Calculated properties

With PBEsol ΔSCF on r²SCAN+rVV10 geometries, we obtain for an N atom (in C6H18HfN3; bonded to 2 C and Hf; accepting an H bond from N; one of 3 alike) of the adsorbed product of the step N-H* + HfCp(NMe2)3 → N-Hf(NMe2)3* + CpH on NH2/NH-terminated β-Si3N4(0001) with 6.0 NH2 nm⁻² and 6.0 NH nm⁻² (areal coverage of 0.67 per square nanometer) (remark: its lab check passed, but had no case like this; the product may have lower forms) a core-level N 1s binding energy (from the vacuum level of the adsorbate-free surface, calibrated to one measured line) of 401.51 eV and a core-level N 1s binding-energy shift (relative to the substrate's own line) of 0.96 eV.